{"compound": "amorphous SiO2 with a surface F coverage of 4.1 nm⁻²", "system": "etch step (*O)2SiF2 + CH3F(g) → (*O)SiF3 + *OCH3 (CH3F breaking the Si-O back bond), at the Si that starts bonded to F at 1.56, F at 1.58, O at 1.60 and O at 1.61 Å, whose 1.61 Å bond breaks, 1.45 nm² cell", "method": "transition-state theory on HSE06-D3(BJ)//r2SCAN+rVV10", "remark": "r2SCAN+rVV10 missed its lab check on barriers; one patch of a glass that a learned potential made; one site of one small amorphous model; the surface is metastable, as it has a lower form", "log base 10 of the number of barrier crossings per second per open site from the gas at 25 °C and 1 Torr": -37.7, "log base 10 of the number of barrier crossings per second per open site from the gas at 250 °C and 1 Torr": -20.7, "log base 10 of the number of barrier crossings per second per open site from the gas at 600 °C and 1 Torr": -11.4, "common logarithm of the rate coefficient in s⁻¹ for crossing the barrier from the adsorbed state at 25 °C": -32.7, "common logarithm of the rate coefficient in s⁻¹ for crossing the barrier from the adsorbed state at 250 °C": -14.0, "common logarithm of the rate coefficient in s⁻¹ for crossing the barrier from the adsorbed state at 600 °C": -4.0}
{"compound": "otherwise H-covered Si(001)-2×1 with rebonded SB steps", "system": "reaction SiH2Cl2(g) → SiH2Cl* + Cl* (dissociative adsorption) at the two atoms of the upper terrace's last dimer (bare Si and bare Si), 4.73 nm² cell", "method": "transition-state theory on HSE06-D3(BJ)//r2SCAN+rVV10 with a CCSD(T) cluster correction", "remark": "r2SCAN+rVV10 missed its lab check on barriers", "decadic logarithm of the rate per available site in 1/s, from the gas phase over the barrier, at 1 Torr and 400 °C": 1.1, "decadic logarithm of the rate per available site in 1/s, from the gas phase over the barrier, at 1 Torr and 600 °C": 1.2, "decadic logarithm of the rate per available site in 1/s, from the gas phase over the barrier, at 1 Torr and 800 °C": 1.3, "decadic logarithm of the rate per available site in 1/s, from the gas phase over the barrier, at 1 Torr and 1000 °C": 1.4, "log10 of the rate coefficient in s⁻¹ for crossing the barrier out of the adsorbed state at 400 °C": 9.9, "log10 of the rate coefficient in s⁻¹ for crossing the barrier out of the adsorbed state at 600 °C": 10.3}